Calculated properties

InEu₂NaS₄ [I4̄2m, no. 121] / r2SCAN+rVV10 (remark: the magnetic order is undecided) / total magnetic moment per atom 1.75 Bohr magnetons per atom
OH₂SeCl₂ [P1̄, no. 2] / r2SCAN+D4 / total magnetic moment per atom 0.00 Bohr magnetons per atom
Bi₃NaS₅ [C2/m, no. 12] / DFT (PBE) / total magnetic moment per atom 0.00 Bohr magnetons per atom
Al2PbAs2S [P63mc] / DFT (r2SCAN) / total magnetic moment per atom 0.00 Bohr magnetons per atom
ZnCuMn₃ [I4mm, no. 107] / DFT (r2SCAN) / total magnetic moment per atom 0.71 Bohr magnetons per atom
Co2P3O10 [P21] / r2SCAN+U / total magnetic moment per atom 0.00 Bohr magnetons per atom
Bi₃IrRh₂Zr₃ [Imm2, no. 44] / r2SCAN+D4 / total magnetic moment per atom 0.00 Bohr magnetons per atom
ScFeRh2 [Fm-3m] / DFT (r2SCAN) / total magnetic moment per atom 1.15 Bohr magnetons per atom
TcRuCl₆ [P3̄1m, no. 162] / r2SCAN+rVV10 / total magnetic moment per atom 0.00 Bohr magnetons per atom
Zn₄Au₃La₄Si₃ [Amm2, no. 38] / DFT (r2SCAN) / total magnetic moment per atom 0.00 Bohr magnetons per atom
Cu₈Na₃Se₈ [P4/mmm, no. 123] / r2SCAN+rVV10 / total magnetic moment per atom 0.00 Bohr magnetons per atom
PuNi3-type Fe₃Gd / DFT (r2SCAN) / total magnetic moment per atom 0.15 Bohr magnetons per atom; vs observed: saturation moment per atom = 0.468 μB